First-principles data

Q: What does r2SCAN with HSE06 band edges give for Si_{V} in brannerite-type MgV2O6 (C2/m)?
A: The ZPL energy for electron capture by the 0 charge state is 2.55 eV, the structural relaxation energy after a defect of charge 0 captures an electron is 1.22 eV, the average phonon energy for electron capture in charge state 0 is 57 meV, the lower bound on the Huang–Rhys factor S for electron capture in charge state 0 is 21.5, the classical energy barrier to non-radiative electron capture by the defect in charge state 0 is 0.36 eV and the luminescence band maximum for radiative capture of an electron by the defect with charge 0 is 1.32 eV.

Q: What does r²SCAN give for a (101)-oriented Zr2Zn surface (I4/mmm) (terminated by Zr over Zn)?
A: The tensile surface stress τ averaged over in-plane directions is 3.1 N/m.

Q: What does r2SCAN+rVV10 give for SbF3 (P4/nmm)?
A: The area-normalized exfoliation energy is 8.2 meV/Å², the E_exf per atom is 37 meV per atom, the exfoliation energy for a more favorable stacking order is 16.5 meV/Å² and the monolayer ionization energy is 7.05 eV.

Q: What does HSE06 give for BaBi2O4 (R-3m)?
A: The computed band gap of the monolayer is 3.81 eV.

Task: estimate the r²SCAN result for the Sb_{Ge}-As_{Ge} associate in argutite (GeO2).
Answer: charge-state transition level (2+/0) referenced to the VBM 2.28 eV

Q: What does HSE06 on a learned potential's paths give for O migration by the interstitial mechanism in Cs2UO4 (I4/mmm) (path: the easiest)?
A: The diffusion energy barrier is 1.76 eV.

Q: What does HSE06 give for a random alloy of Ge0.625V0.375S (Pnma)?
A: The computed band gap E_g is 1.07 eV.

Task: estimate the HSE06 result for Pb on In's site in zinc-blende InAs (F-43m).
Answer: charge-state transition level (1+/0) referenced to the VBM 0.43 eV and charge-state transition level (1+/0) under the CBM 0.00 eV

Q: What does r2SCAN+rVV10 give for the (100) surface of Ca2Cu (Pnma) (ending in Cu over 2 Ca)?
A: The surface energy γ is 0.72 J/m^2.

Q: What does r²SCAN give for La on Hf's site next to W on Hf's site in HfZrO4 (Pc) (an ordered alloy) (remark: some electrons of La_Hf–W_Hf(-4) may be the host's own)?
A: The charge-state transition level (2-/4-) referenced to the VBM is 4.12 eV.

Q: What does r2SCAN with HSE06 band edges give for O_{i} in Y3ScO6 (Cmc21)?
A: The unpaired electron count at charge +2 is 0.00, the unpaired electron count at charge +1 is 1, the unpaired electron count at charge 0 is 0.00, the unpaired electron count at charge -1 is 1 and the unpaired electron count at charge -2 is 0.00.

Q: What does r2SCAN+rVV10 with HSE06 band edges give for Mg_{In} in InAlSb2 (R3m)?
A: The charge-state transition level (0/1-) referenced to the VBM is 0.03 eV and the charge-state transition level (0/1-) under the CBM is 1.13 eV.